First-principles data

compound & system & functional & remark & stable charge with the Fermi level at the VBM of Si [e] & stable charge with the Fermi level at the CBM of Si [e] \\
\hline
Si(111)/SiO$_{2}$ system & Si dangling bond (backed by three Si, a centre of the Pb family) near the interface, distance from interface 2 into the Si: 0.9 Å & HSE06 & one site in one model; shallow levels aren't counted & 1 & -1 \\
interstitial H near the interface of Si3N4 on Si(001) & 2.1 Å into the Si from interface 1, bonded to 1 Si at charge +1, bonded to 1 Si at charge -1 & TASK & one site in one model; shallow levels aren't counted; its depth differs with its charge & 1 & 0.00 \\
Si dangling bond with three Si back-bonds in the near-interface region of Si(001) covered by HfO$_{2}$ & 0.6 Å below the upper HfO$_{2}$/Si(001) interface (interface 1), in the Si & TASK & one site in one model; shallow levels aren't counted & 0.00 & -1 \\
interstitial H near the interfaces of the Si(110)/SiO$_{2}$/HfO$_{2}$ stack & 2.7 Å into the amorphous SiO2 from interface 4, the lower (110) face of Si against SiO2, bonded to 1 O at charge +1, bonded to 1 H at charge -1 & TASK & one site in one model; shallow levels aren't counted; the defect moves or rebonds away from this site; its depth differs with its charge & 1 & -1 \\
missing Si atom close to the Si$_{4}$O$_{5}$N$_{2}$/Si(001) heterointerface & 8.9 Å into the Si from interface 2, Si coordination 4 & HSE06 & one site in one model; shallow levels aren't counted; a nearby site is lower; a lower state of another sort isn't counted; the defect moves or rebonds away from this site; a broken-symmetry spin state & 1 & -2 \\
interstitial H near the interface of Hf0.5Zr0.5O2/SiO2 on Si(001) & 2.8 Å into the amorphous SiO2 from interface 3, the second interface of SiO2 with Hf0.5Zr0.5O2, bonded to 1 O at charge +1, bonded to 1 Si at charge -1 & HISS & one site in one model; shallow levels aren't counted; includes a wider rearrangement of the stack & 1 & -1 \\
interstitial H near the Al$_{2}$O$_{3}$/Si(001) interface & 7.9 Å into the Si from interface 2, the lower (001) face of Si against Al2O3, bonded to 2 Si at charge +1, bonded to 1 Si at charge -1 & r2SCAN & one site in one model; shallow levels aren't counted & 1 & -1 \\
missing N atom near the interface of a Si$_{2}$N$_{2}$O film on Si(001) & 3.2 Å from interface 2 in a-Si$_{2}$N$_{2}$O, coordinated by 3 Si & r2SCAN & one site in one model; shallow levels aren't counted & 1 & -1 \\